Computed values

[r²SCAN] zinc-blende BP in F-43m, Mg on B's site: r_min(Mg–P), charge state q = 0 = 2.23 Å, magnesium displacement from the lattice site in the 0 charge state = 0.05 Å, r_min(Mg–P), charge state q = -1 = 2.21 Å, magnesium displacement from the lattice site in the -1 charge state = 0.02 Å
[DD-RSH-CAM] zinc-blende AlP, Mg interstitial (remark: this charge state isn't settled): r_min(Mg–P), charge state q = +2 = 2.42 Å, r_min(Mg–Al), charge state q = 0 = 2.59 Å